{"compound": "CAl4Cl6O", "space_group": "R3m", "system": "at 0.5 GPa", "method": "HSE06+D3", "change in cell volume [%]": -4.619}